Computed values

Within DFT-PBEsol, a neutral Au monovacancy (VAu) (next to 8 Au, 4 Hf and 2 Zr) in HfZrAu₂ in No. 99 (32 atoms/cell) is found to have an electronic DOS in a window of about ±0.4 eV centered on the Fermi energy of 0.541 states/eV per atom.
A neutral Ni vacancy in Cs2Pt2NiSe4 in Fmmm (36-atom cell, from the pure elements) was studied in PET-OMat-S (machine-learned potential), where its energy of formation equals 1.07 eV.
Within DFT-HSE06, LiRaFeF₆(112̄0) surface in No. 149 (5.3 Å thick film) is found to have an E_vac − E_CBM of 3.46 eV.
Within vdW-DF-cx, Mg₃Y₃PdCuGa in No. 174 (remark: doubtful: it includes the strain energy of another functional's geometry) is found to have an E_form of -0.47 eV atom⁻¹.
Neutral S on the Br site (SBr) in NaSO₂Br in No. 11 (30 atoms/cell) was studied in DFT (LDA), where its M_tot per cell equals 1 Bohr magnetons and its max. atomic spin moment ms equals 0.328 Bohr magnetons.
The (11-20) surface of WCo in R-3m (6.7 Å film) was studied in PBEsol+DMFT, where its computed bandgap equals 0.00 eV.
Within rev-vdW-DF2, La₂SeS in No. 123 is found to have an electronic DOS in a window of about ±0.4 eV centered on the Fermi energy of 0.570 states/eV per atom.
Within r2SCAN+D4, Cl substituting for S (site 2 of 3) in InGaS3 in P61 (1 in 18) is found to have a M_tot per cell of 1 Bohr magnetons and a max. atomic spin moment ms of 0.287 Bohr magnetons.
Within DFT-r2SCAN, the (100) surface of Cd2HgS2Te in I-4m2 (8.6 Å film) is found to have an ionization energy of 5.55 eV.
MnCr₂WO₈ in No. 65 was studied in DFT-HSE06 (remark: not the ground state), where its electronic DOS in a window of about ±0.4 eV centered on the Fermi energy equals 0.012 states/eV per atom and its max. atomic spin moment ms equals 2.908 Bohr magnetons.
Within PET-OMat-S (machine-learned potential), BaSn₂Ge₂(100) surface in No. 139 (4.9 Å thick film) is found to have a specific surface energy of 0.33 J m⁻².
Ni₄SnGeS₈ in No. 216 was studied in PBEsol+DMFT, where its largest local d moment surviving at long times in the paramagnet equals 0.581 Bohr magnetons, its maximum instantaneous local moment of a d shell equals 1.187 Bohr magnetons and its quasiparticle mass enhancement equals 2.076.
Substitutional W on the Mo site (WMo) in A15 Mo₃Ge in No. 223 (W doping level: 16.7%) was studied in DFT-r2SCAN, where its electronic DOS in a window of about ±0.4 eV centered on the Fermi energy equals 0.473 states/eV per atom.
Within DFT-PBEsol, RhAu₂Zn₅ in No. 69 is found to have an a-axis lattice constant of 5.617 Å, a unit cell dimension b of 5.629 Å, a length of lattice vector c of 14.57 Å, a mass density of 11.88 g/cm^3, an average nearest-neighbor distance ⟨dNN⟩ of 2.644 Å and an average distance between Rh and its 12 nearest neighbours of 2.693 Å.
Within DFT-PBEsol, a (010) film of La3RuSn (about 7 Å thick (on the ordered crystal's own axes)) is found to have an a-axis lattice constant of 5.927 Å, a unit cell dimension b of 7.199 Å, an average nearest-neighbor distance ⟨dNN⟩ of 2.621 Å and a z_max − z_min of the atomic positions of 6.489 Å.
Fe₂HfF₈(110) surface in No. 121 (3.5 Å thick film) was studied in DFT-PBEsol (remark: doubtful: the cell isn't fully relaxed), where its specific surface energy equals 0.64 J m⁻².
Within PET-OMAD-S (machine-learned potential), the (11-20) surface of HgZn3S4 in P3m1 (9.6 Å film) is found to have a specific surface energy of 0.34 J m⁻².
A neutral Ga monovacancy (VGa) (10-fold site) in BaZn₂Ga₆ in No. 123 (pure-element reservoirs, 36-atom supercell) was studied in PET-OMat-S (machine-learned potential), where its energy of formation equals 0.17 eV.
Within DFT-PBEsol, HfPd5Cu2 in I4/mmm is found to have an incompressibility of 193 GPa.
VTaO₄ in No. 109 was studied in revM11, where its computed max. energy gap near EF equals 9.286 eV, its computed E_LUMO − E_HOMO equals 9.286 eV and its max. atomic spin moment ms equals 1.885 Bohr magnetons.
Within DFT-PBEsol, Ru substituting for Sn in Ta3Sn in Pm-3n (1 in 8) is found to have an electronic DOS in a window of about ±0.4 eV centered on the Fermi energy of 0.930 states/eV per atom.
BaSrSi(100) surface in No. 62 (16.8 Å thick film) was studied in DFT-HSE06, where its ionization energy equals 1.94 eV.
ScZrN₂(112̄0) surface in No. 166 (9.6 Å thick film) was studied in DFT-HSE06, where its computed bandgap equals 0.00 eV.
Within DFT-HSE06, Y₅Bi₄Se(100) surface in No. 87 (19.4 Å thick film) (remark: doubtful: it includes the strain energy of another functional's geometry) is found to have a specific surface energy of 0.74 J m⁻².